DFT results

| formula | case | method | remark | result |
|---|---|---|---|---|
| Hf₀.₅Zr₀.₅O₂:Al (Pca2₁, 6.25% cation-site substitution, 1.56% of O sites vacant for charge balance) | (001) film at +2% biaxial strain, one quasi-random Hf15Zr15Al2O63 cell, uniform polarization reversal through the tetragonal structure | HSE06 on r2SCAN+rVV10 geometries | the tetragonal structure is distorted | calculated band-gap energy (at the transition state) 5.0 eV |
| V_O near the a-HfO₂/a-Al₂O₃ interface | 4.2 Å into the amorphous Al2O3 from interface 2, at a site bonded to 3 Al | HSE | one site in one model | net magnetic moment (spin only) in charge state 0 0.00 μB; shortest distance between Al atoms on opposite sides of the vacancy, charge state 0 2.70 angstrom |